DFT results

Mg2Co3Ga (space group R-3m), +2% biaxial strain in the (0001) plane by PBEsol+DMFT => largest paramagnetic-state d-shell local moment at long times 0.751 μB, largest instantaneous d-electron local moment 1.521 μB, m*/m$_{band}$ 2.466
SrAgO$_{2}$ (space group C2/m), +1.2% [001] uniaxial strain by DFT-r2SCAN (remark: without LO-TO splitting) => ω$_{max}$(Γ) 511 cm^-1
Hf$_{2}$MgN (space group Cmcm), at the lattice parameters of Hf$_{2}$ZnN by DFT-PBEsol => electronic density of states near the Fermi level (within about 0.2 eV) 0.405 states/eV per atom
CaAuZn3 (space group I4mm) by DFT-PBEsol => cell volume per atom 18.8 Å³/atom
Zr$_{2}$HfNbSe$_{8}$ (space group C2/m) by r2SCAN+rVV10 => electronic density of states near the Fermi level (within about 0.4 eV) 0.337 states/eV per atom, largest normal-mode wavenumber at the simulation cell's Brillouin-zone center 263.0 cm^-1, alloy formation enthalpy from the P2/m parent compounds ZrNbSe$_{4}$ and ZrHfSe$_{4}$ 12.96 meV atom⁻¹
ZrSiNbN$_{3}$ (space group P3m1) by DFT-r2SCAN => electronic density of states near the Fermi level (within about 0.2 eV) 0.270 states/eV per atom
YPtAl (space group P$\bar{6}$2m) by HSEsol => K$_{0}$ 123 GPa
NbRuCo$_{2}$ (space group P4/mmm), sheared by +4.5% between the [001] and [110] axes by DFT-HSE06 => softest optical mode frequency at q = 0 (negative if unstable) 168.7 cm^-1